First-principles data

aqueous half-reaction [Cu(C3H4N2)3(H2O)2]²⁺ + e⁻ ⇌ [Cu(C3H4N2)3]⁺ + 2 H2O, ligand, in any protonation state: imidazole by ωB97M-V/SMD//B3LYP-D4 with 12 explicit outer waters (remark: the method's mean absolute error on like measurements is 0.19 V) => standard half-cell reduction potential versus SHE 0.13 V